Task: estimate the r2SCAN molecular dynamics result for one impact of a neutral 25 eV Kr atom on silicon (100) (clean p(2×2) buckled-dimer starting surface, added fluorine coverage 13.5 nm⁻²) (along the surface normal, aiming point 0.1 Å from the uppermost Si atom, trajectory missing F 0.8 Å above the top by 1.30 Å and F 0.6 Å above the top by 1.50 Å, 0 K slab, depth d > 0 below the host's highest atom, d < 0 above it) (remark: the slab is thin for this impact; one trajectory, not a mean).
Answer: instantaneous depth of the bombarding particle 88 fs into the trajectory -1.13 angstrom, instantaneous depth of the bombarding particle 130.3 fs into the trajectory -1.38 angstrom, instantaneous depth of the bombarding particle 171.8 fs into the trajectory -1.73 angstrom, instantaneous depth of the bombarding particle 212.2 fs into the trajectory -2.09 angstrom, instantaneous depth of the bombarding particle 253.8 fs into the trajectory -2.50 angstrom and instantaneous depth of the bombarding particle 295.8 fs into the trajectory -2.91 angstrom